Computed values

MnRuCoSn (F-43m), (110) surface, 4.3 Å film | DFT-PBEsol | near-Fermi-level density of states (DOS, window half-width ≈ 0.2 eV): 1.225 states/eV per atom | spin polarization near E_F: 7.37 % | highest spin moment of any atom: 2.824 μB
IrRhCoAl₃ (P4mm) | HSEsol | near-Fermi-level density of states (DOS, window half-width ≈ 0.2 eV): 0.217 states/eV per atom | spin polarization near E_F: 35.28 % | highest spin moment of any atom: 1.190 μB